{"formula": "CoMnMoO6", "sg": "P-421m, #113", "xc": "PBE+U", "maximum on-site magnetic moment [μ_B]": 2.83, "Js [T]": 0.73, "abs((N_↑ − N_↓)/(N_↑ + N_↓)) at EF [%]": 100, "energy of the lowest non-ferromagnetic order relative to the ferromagnetic state [meV per magnetic atom]": 10}